[DFT-PBEsol] Hf4CN3 in Cmmm, on the lattice of Ti4CN3: density of states within about 0.2 eV of the Fermi level = 0.219 states/eV per atom
[DFT-PBEsol] Co3Ti2Y in P4/mmm, on the lattice of YHf2Co3 (remark: doubtful): density of states within about 0.2 eV of the Fermi level = 0.879 states/eV per atom, magnetocrystalline anisotropy (positive for an easy axis) = -0.031 meV/atom, orbital moment of the most magnetic element = 0.040 μB
[HSEsol] TaZrK2O6 in Fm-3m, +1.5% biaxial strain in the (001) plane: density of states within about 0.2 eV of the Fermi level = 0.440 states/eV per atom, energy relative to the unstrained cell = 7.936 meV/atom, mean in-plane stress, positive in tension = 6.085 GPa
[DFT-PBEsol] CoInS2 in R-3m, on the lattice of AuCoS2: density of states within about 0.2 eV of the Fermi level = 0.335 states/eV per atom, mean Fermi velocity = 4.513 10⁵ m/s, elastic constant C11 = 190.4 GPa, elastic constant C12 = 96.73 GPa, elastic constant C13 = 95.09 GPa, elastic constant C33 = 342.7 GPa
[TM] Cr3P2 in P4/mbm: density of states within about 0.2 eV of the Fermi level = 1.004 states/eV per atom, spin polarisation near the Fermi level = 32.50 %, largest spin moment on one atom = 1.406 μB
[DFT-PBEsol] Ti4CrCu3 in P4/mmm: density of states within about 0.2 eV of the Fermi level = 1.085 states/eV per atom, spin polarisation near the Fermi level = 2.52 %, largest spin moment on one atom = 0.441 μB
[rSCAN] bcc vanadium, +0.75% uniaxial strain along [111]: density of states within about 0.2 eV of the Fermi level = 1.662 states/eV per atom, mean Fermi velocity = 4.140 10⁵ m/s
[DFT-HSE06] Ga4Ta2Sc in I4/mmm, on the lattice of ScV2Ga4: density of states within about 0.2 eV of the Fermi level = 0.317 states/eV per atom, shear modulus (Hill average) = 122.0 GPa, Young's modulus (Hill average) = 308.6 GPa, elastic constant C11 = 330.2 GPa, elastic constant C12 = 174.4 GPa, elastic constant C13 = 132.5 GPa
[DFT-HSE06] B2 GaCo, at 10 GPa: density of states within about 0.2 eV of the Fermi level = 0.256 states/eV per atom, mean Fermi velocity = 3.959 10⁵ m/s
[DFT-PBEsol] Bi4AuPd3Sr2 in P-4m2: density of states within about 0.2 eV of the Fermi level = 0.433 states/eV per atom
[PBEsol+D3(BJ)] Cu2GeP2 in I-42d, on the lattice of Cu2SiP2: density of states within about 0.2 eV of the Fermi level = 0.037 states/eV per atom
[LAK] C40 Al2W, at 4 GPa: density of states within about 0.2 eV of the Fermi level = 0.681 states/eV per atom
[DFT-r2SCAN] BaVMnP2 in I-4m2, -0.75% biaxial strain in the (001) plane (remark: doubtful): density of states within about 0.2 eV of the Fermi level = 0.383 states/eV per atom, spin polarisation near the Fermi level = -39.45 %, largest spin moment on one atom = 3.046 μB
[DFT (LDA)] Hf3PdCoAuAl3 in P-6: density of states within about 0.2 eV of the Fermi level = 0.368 states/eV per atom
[r2SCAN+rVV10] BiBaF6 in R-3m, at 2 GPa: density of states within about 0.2 eV of the Fermi level = 0.433 states/eV per atom
[DFT-r2SCAN] MgLu2S3 in P-3m1: density of states within about 0.2 eV of the Fermi level = 0.247 states/eV per atom, shear modulus (Hill average) = 50.78 GPa, Young's modulus (Hill average) = 129.1 GPa, elastic constant C11 = 152.2 GPa, elastic constant C12 = 58.73 GPa, elastic constant C13 = 67.88 GPa